crystal	symmetry	functional	remark	surface-to-bulk band gap ratio (semilocal DFT) [%]
monoclinic BeCu2S2Se2Si	No. 7	derived from a search for surface states (r2SCAN)	-	100
trigonal SrC2 (strontium acetylide)	No. 152	derived from a search for surface states (r2SCAN)	-	92
orthorhombic In4S5Se	No. 59	derived from a search for surface states (r2SCAN+rVV10)	may differ on a face or cut of like energy; a learned potential puts a cut that couldn't be used 0.05 J/m² lower; the crystal distorts in a learned potential	100
monoclinic Al2Ge2O7	No. 15	derived from a search for surface states (r2SCAN)	may differ on a face or cut of like energy	95
Ba2MgGe2O7	P-421m	derived from a search for surface states (r2SCAN)	may differ on a face or cut of like energy	85
monoclinic Al4CdHgTe8	No. 5	derived from a search for surface states (r2SCAN+rVV10)	-	70
monoclinic Be4Mg3Te7	No. 5	derived from a search for surface states (r2SCAN+rVV10)	may differ on a face or cut of like energy	97
PoO2	Fm-3m	derived from a search for surface states (r2SCAN)	the crystal distorts in a learned potential	91
chalcopyrite copper aluminium disulphide	No. 122	derived from a search for surface states (r2SCAN)	may differ on a face or cut of like energy	96
calcite-type indium(III) borate	-	derived from a search for surface states (r2SCAN)	-	80
orthorhombic Be2Ga5P5Se2	No. 44	derived from a search for surface states (r2SCAN)	-	100
tetragonal ClMgSbSr	No. 129	derived from a search for surface states (r2SCAN+rVV10)	may differ on a face or cut of like energy	91
monoclinic Al2BeCu2MgSe2Te4	No. 3	derived from a search for surface states (r2SCAN)	may differ on a face or cut of like energy	95
tetragonal BaCdTe2	No. 140	derived from a search for surface states (r2SCAN+rVV10)	may differ on a face or cut of like energy	100
orthorhombic Al4Ge3O12	No. 18	derived from a search for surface states (r2SCAN)	may differ on a face or cut of like energy	97
ZnBeSi2N4	Pmc21	derived from a search for surface states (r2SCAN)	-	92
orthorhombic Be2MgTe3	No. 36	derived from a search for surface states (r2SCAN+rVV10)	may differ on a face or cut of like energy	94
tetragonal GaH4InP4Zn	No. 113	derived from a search for surface states (r2SCAN)	-	100
In4(P2O7)3	C2	derived from a search for surface states (r2SCAN)	-	50
K2NiF4-type distrontium titanate	-	derived from a search for surface states (r2SCAN)	-	96
monoclinic O5SiW	No. 15	derived from a search for surface states (r2SCAN)	-	85
hexagonal Ga4O7Ra	No. 176	derived from a search for surface states (r2SCAN)	may differ on a face or cut of like energy	86
monoclinic Be3Se4Zn	No. 8	derived from a search for surface states (r2SCAN+rVV10)	may differ on a face or cut of like energy	90
orthorhombic BeGeN2	No. 26	derived from a search for surface states (r2SCAN)	-	99